{"compound": "diamond-cubic germanium", "system": "vacancy adjacent to interstitial O, at the measured lattice, charge -1, spin 1/2, about Cs symmetry, nucleus: Ge with 3 Ge at 2.46 to 2.55 Å, 3.19 Å from the atom with the most spin", "method": "HSE06", "remark": "probably depends on the cell's size; sensitive to the k-mesh; the isotropic part lacks core polarization", "isotropic ⁷³Ge hyperfine constant [MHz]": -249, "anisotropic ⁷³Ge hyperfine coupling constant b (A∥ = a + 2b) [MHz]": -6.42}
{"compound": "zinc-blende Si0.5Ge0.5", "system": "Si-site vacancy adjacent to interstitial H, an ordered alloy, charge 0, spin 1/2, about Cs symmetry, nucleus: Ge with 4 Si at 2.40 to 2.41 Å, 3.96 Å from the atom with the most spin, mean of 2 alike", "method": "HSE06", "remark": "the isotropic part lacks core polarization", "isotropic ⁷³Ge hyperfine constant [MHz]": -11.3, "anisotropic ⁷³Ge hyperfine coupling constant b (A∥ = a + 2b) [MHz]": -2.30}
{"compound": "diamond cubic silicon", "system": "substitutional Ge dopant adjacent to interstitial Cr, charge +1, spin 5/2, about C2v symmetry, nucleus: Ge with 4 Si at 2.39 to 2.47 Å and 1 Cr at 2.78 Å, part of the defect, 2.78 Å from the atom with the most spin", "method": "PBEsol on HSE06 geometries", "remark": "the isotropic part lacks core polarization", "isotropic ⁷³Ge hyperfine constant [MHz]": 0.46, "anisotropic ⁷³Ge hyperfine coupling constant b (A∥ = a + 2b) [MHz]": -0.79}
{"compound": "argutite (germanium dioxide)", "system": "germanium–oxygen divacancy, charge -1, spin 1/2, about Cs symmetry, nucleus: Ge with 6 O at 1.87 to 1.95 Å, 3.36 Å from the atom with the most spin", "method": "DD-PBE0 on HSE06 geometries", "remark": "the isotropic part lacks core polarization", "isotropic ⁷³Ge hyperfine constant [MHz]": 0.59, "anisotropic ⁷³Ge hyperfine coupling constant b (A∥ = a + 2b) [MHz]": -0.06}